First-principles data

When the Zn<sub>Cu</sub><sup>0</sup> defect (site 1 of 4) in Ga<sub>2</sub>ZnCu<sub>9</sub> [P4/mmm, No. 123] (48-atom simulation cell) is calculated with r²SCAN, the mean radial shift ⟨Δr⟩ of the defect's first neighbours (negative if inward) is 0.019 Å and the largest atomic shift in the host crystal is 0.038 Å.
When the V<sub>Te</sub><sup>0</sup> defect (site 1 of 2) in HgPb<sub>5</sub>Te<sub>6</sub> [C2/m, No. 12] (36-atom simulation cell) is calculated with GGA-PBEsol (remark: doubtful: the cell's symmetry or starting geometry may have kept it from a lower structure), the mean radial shift ⟨Δr⟩ of the defect's first neighbours (negative if inward) is -0.228 Å and the largest atomic shift in the host crystal is 1.697 Å.
When the In<sub>Sn</sub><sup>0</sup> defect in BiSn<sub>2</sub>In<sub>9</sub> [P4/mmm, No. 123] (24-atom simulation cell) is calculated with r²SCAN, the mean radial shift ⟨Δr⟩ of the defect's first neighbours (negative if inward) is -0.010 Å.
When the P<sub>Sb</sub><sup>0</sup> defect (next to 3 Al and 1 Ga) in Al<sub>2</sub>GaPSb<sub>2</sub> [P3m1, No. 156] (54-atom simulation cell) is calculated with r²SCAN, the mean radial shift ⟨Δr⟩ of the defect's first neighbours (negative if inward) is -0.197 Å and the largest atomic shift in the host crystal is 0.218 Å.
We ran r²SCAN on the V<sub>Ni</sub><sup>0</sup> defect (site 2 of 2) in IrNi<sub>2</sub>MgO<sub>6</sub> [R3, No. 146] (40-atom simulation cell) (remark: doubtful) and found that its mean radial shift ⟨Δr⟩ of the defect's first neighbours (negative if inward) is 0.156 Å and its largest atomic shift in the host crystal is 0.165 Å.
When a neutral Nb vacancy in NbRhAu [I4mm] (27-atom cell) is calculated with r²SCAN, the mean radial shift ⟨Δr⟩ of the defect's first neighbours (negative if inward) is -0.016 Å and the largest atomic shift in the host crystal is 0.448 Å.
We ran r²SCAN on the Hf<sub>Nb</sub><sup>0</sup> defect in IrNb<sub>2</sub>HfO<sub>8</sub> [Cmmm, No. 65] (24-atom simulation cell) and found that its mean radial shift ⟨Δr⟩ of the defect's first neighbours (negative if inward) is 0.053 Å and its largest atomic shift in the host crystal is 0.092 Å.
We ran r²SCAN on a neutral Ni-on-Al antisite (next to 2 Al, 8 Cu and 2 Ti) in TiNiCu4Al2 [Pmmm] (32-atom cell) and found that its mean radial shift ⟨Δr⟩ of the defect's first neighbours (negative if inward) is -0.039 Å and its largest atomic shift in the host crystal is 0.118 Å.
We ran r²SCAN+D3(BJ) on the V<sub>Ge</sub><sup>0</sup> defect (site 1 of 2) in ordered Ge<sub>0.75</sub>Si<sub>0.25</sub>C [P-6m2, No. 187] (32-atom simulation cell) and found that its mean radial shift ⟨Δr⟩ of the defect's first neighbours (negative if inward) is -0.022 Å and its largest atomic shift in the host crystal is 0.088 Å.
We ran r²SCAN on the V<sub>Al</sub><sup>0</sup> defect in AlTi<sub>3</sub>O [Cmcm, No. 63] (30-atom simulation cell) and found that its mean radial shift ⟨Δr⟩ of the defect's first neighbours (negative if inward) is -0.009 Å and its largest atomic shift in the host crystal is 0.053 Å.
When the Nb<sub>Al</sub><sup>0</sup> defect (8-fold site) in Al<sub>3</sub>Co<sub>2</sub>Nb [P4/mmm, No. 123] (24-atom simulation cell) is calculated with r²SCAN, the mean radial shift ⟨Δr⟩ of the defect's first neighbours (negative if inward) is 0.027 Å and the largest atomic shift in the host crystal is 0.043 Å.
We ran GGA-PBEsol on the V<sub>Sn</sub><sup>0</sup> defect in SnPdU [P6<sub>3</sub>/mmc, No. 194] (36-atom simulation cell) and found that its mean radial shift ⟨Δr⟩ of the defect's first neighbours (negative if inward) is -0.084 Å and its largest atomic shift in the host crystal is 0.164 Å.
We ran r²SCAN on the V<sub>P</sub><sup>0</sup> defect in Bi<sub>3</sub>PS<sub>3</sub> [P2<sub>1</sub>/m, No. 11] (28-atom simulation cell) and found that its mean radial shift ⟨Δr⟩ of the defect's first neighbours (negative if inward) is 0.024 Å and its largest atomic shift in the host crystal is 0.767 Å.
We ran r²SCAN on a neutral As-on-S antisite (site 1 of 2) in Y8As3PS4 [R-3m] (32-atom cell) and found that its mean radial shift ⟨Δr⟩ of the defect's first neighbours (negative if inward) is -0.003 Å and its largest atomic shift in the host crystal is 0.021 Å.
When a neutral Cu-on-In antisite in Heusler TiCu2In [Fm-3m] (32-atom cell) is calculated with r²SCAN, the mean radial shift ⟨Δr⟩ of the defect's first neighbours (negative if inward) is -0.148 Å and the largest atomic shift in the host crystal is 0.148 Å.
When a neutral Ga vacancy in Sc2ZrGaN [P4/mmm] (40-atom cell) is calculated with r²SCAN, the mean radial shift ⟨Δr⟩ of the defect's first neighbours (negative if inward) is 0.039 Å and the largest atomic shift in the host crystal is 0.044 Å.
When a neutral La vacancy in LaAg2O4 [I41/a] (28-atom cell) is calculated with r²SCAN, the mean radial shift ⟨Δr⟩ of the defect's first neighbours (negative if inward) is 0.233 Å and the largest atomic shift in the host crystal is 0.282 Å.
When the V<sub>Cd</sub><sup>0</sup> defect (site 2 of 3) in Hg<sub>3</sub>Cd<sub>3</sub>Se<sub>2</sub>Te<sub>4</sub> [P1, No. 1] (24-atom simulation cell) is calculated with r²SCAN, the mean radial shift ⟨Δr⟩ of the defect's first neighbours (negative if inward) is -0.032 Å and the largest atomic shift in the host crystal is 0.933 Å.
We ran r²SCAN+D3(BJ) on the V<sub>Se</sub><sup>0</sup> defect (site 1 of 4) in Ga<sub>5</sub>In<sub>3</sub>Se<sub>4</sub>S<sub>4</sub> [P1, No. 1] (32-atom simulation cell) and found that its mean radial shift ⟨Δr⟩ of the defect's first neighbours (negative if inward) is -0.173 Å and its largest atomic shift in the host crystal is 0.451 Å.
We ran r²SCAN on the V<sub>S</sub><sup>0</sup> defect (next to 1 Al, 1 Ga and 1 In) in AlGa<sub>2</sub>InS<sub>6</sub> [C2/c, No. 15] (40-atom simulation cell) and found that its mean radial shift ⟨Δr⟩ of the defect's first neighbours (negative if inward) is -0.259 Å and its largest atomic shift in the host crystal is 1.335 Å.
When the V<sub>S</sub><sup>0</sup> defect (site 1 of 2) in Sn<sub>4</sub>TiS<sub>2</sub>Se<sub>8</sub> [P3m1, No. 156] (45-atom simulation cell) is calculated with HSE06+D3, the mean radial shift ⟨Δr⟩ of the defect's first neighbours (negative if inward) is 0.089 Å and the largest atomic shift in the host crystal is 0.604 Å.
When the V<sub>Fe</sub><sup>0</sup> defect in FeMg<sub>2</sub>O<sub>4</sub> [I4<sub>1</sub>/amd, No. 141] (28-atom simulation cell) is calculated with r²SCAN, the mean radial shift ⟨Δr⟩ of the defect's first neighbours (negative if inward) is 0.357 Å and the largest atomic shift in the host crystal is 0.357 Å.
When the V<sub>Sr</sub><sup>0</sup> defect in WCoSrBaO<sub>6</sub> [F-43m, No. 216] (40-atom simulation cell) is calculated with r²SCAN (remark: not the ground state), the mean radial shift ⟨Δr⟩ of the defect's first neighbours (negative if inward) is 0.084 Å and the largest atomic shift in the host crystal is 0.084 Å.
When a neutral C vacancy (site 4 of 6) in TiSi2C3 [Cm] (48-atom cell) is calculated with HSE, the mean radial shift ⟨Δr⟩ of the defect's first neighbours (negative if inward) is -0.053 Å and the largest atomic shift in the host crystal is 0.417 Å.